Simulation summary

monoclinic Se1 Te1 Zr1 [C2/m] by r²SCAN+rVV10 -> compression modulus 28 GPa
NbSnPtSe6 [R3] by r²SCAN+rVV10 -> formation enthalpy -0.5 eV/atom
tetragonal Ag3 Co1 Ni4 [P4mm], -1.5% isotropic strain within the (100) plane by EAM (force field) -> strain energy 2.460 meV per atom, half-trace of the in-plane stress tensor (compression negative) -2.016 GPa
Cd3HfRh8 [P3m1] by AM05 -> atomic volume 16 A^3/atom